Formula & Space group & System & Theory & Result & observed \\
\hline
NiCuAl$_3$ intermetallic & P-3m1 & (10-12) slab & the study of adsorption in HSE06 (starting from r²SCAN's structures) & adsorption energy of H by HSE06 -0.25 eV & - \\
hcp gold & P6$_3$/mmc & - & r²SCAN+rVV10 & mean surface energy of the equilibrium shape 1.29 J/m²; share of the equilibrium shape on its main form of face 20 %; flatness of the equilibrium shape 1; elongation of the equilibrium shape 1.01; sphericity of the equilibrium shape 0.97; formation energy of a 5 nm particle 0.177 eV per atom & Au (Fm-3m): mean surface energy 1.41 J/m² (near melting point) \\
Rb$_4$La$_4$Ta$_6$ReSbO$_{28}$(001) slab & P1 & - & r²SCAN & surface energy 0.27 J/m² & - \\
NaCdInI$_2$Br$_2$ & Pnma & - & r²SCAN & bulk modulus 10 GPa & - \\
BaAc$_9$Ge$_2$S$_8$ & P4/nmm & - & r²SCAN & volume 30.2 Å³ per atom & - \\
CrAl2C2 & C2 & - & r²SCAN & shear modulus 92 GPa; Young's modulus 231 GPa & - \\
copper tantalum molybdenum oxide (CuTa$_{12}$Mo$_{11}$O$_{48}$) & Fmmm & - & r²SCAN+U & formation energy -2.65 eV per atom & - \\
barium strontium arsenide (BaSr$_2$As$_2$) & P-3m1 & - & r²SCAN & shear modulus 17 GPa; Young's modulus 42 GPa & - \\
rubidium copper thorium sulfide (Rb$_2$Cu$_2$ThS$_4$) & C2/m & - & HSE06 & formation energy -1.39 eV per atom & - \\
Mg3Pt3Au2B & P-62m & - & r²SCAN & shear modulus 42 GPa; Young's modulus 115 GPa & - \\
BeZnSi2As4 & I-42m & - & r²SCAN & volume 20.1 Å³ per atom & - \\
CsGd$_2$AlTa$_2$O$_{10}$ & P2$_1$/c & - & r²SCAN+rVV10 & volume 13.4 Å³ per atom & - \\
BaAg$_5$ intermetallic & P6/mmm & - & r²SCAN & formation energy -0.16 eV per atom & - \\
cesium cadmium oxide (Cs$_2$Cd$_2$O$_3$) & P2$_1$/c & - & r²SCANh & volume 20.6 Å³ per atom & - \\
Cu$_5$O$_5$N & P-1 & - & r²SCAN+U+rVV10 & volume 11.1 Å³ per atom & - \\
technetium ruthenium oxide (Tc$_3$RuO) & P-3m1 & no spin & r²SCAN & density 10.28 g/cm³; cohesive energy 6.08 eV/atom; states at Fermi level 0.551 per eV per atom & - \\
MoZn$_4$In$_8$Sn$_3$Sb$_{16}$ & P-4m2 & - & r²SCAN+rVV10 & largest atomic moment 1.60 μB; magnetisation 0.00 T; lead of parallel spins over the best other order -7 meV per magnetic atom & - \\
Hf2ZrN & P63/mmc & - & r²SCAN & density 10.96 g/cm³; energy above competing phases 88 meV/atom; cohesive energy 6.76 eV/atom; states at Fermi level 0.83 per eV per atom & - \\
tetragonal NaGaTe₂ & I4̄2d, no. 122 & - & r²SCAN+rVV10 & formation energy -0.69 eV per atom & - \\
Ta6AlBi & P4/mmm & - & r²SCAN & magnetic moment 0.00 μB per atom & - \\
In2SbSe2 & P-3m1 & - & r²SCAN+rVV10 & magnetic moment 0.00 μB per atom & - \\
IrCd$_4$ intermetallic & Im-3m & (211) slab & r²SCAN & surface energy 0.97 J/m² & - \\
indium titanium tin fluoride (InTi$_8$Sn$_7$F$_{48}$) & P4/mmm & - & r²SCAN & volume 19.3 Å³ per atom & - \\
gallium titanium oxide (GaTi$_{32}$O$_{16}$) & R3m & - & r²SCAN & volume 12.3 Å³ per atom & - \\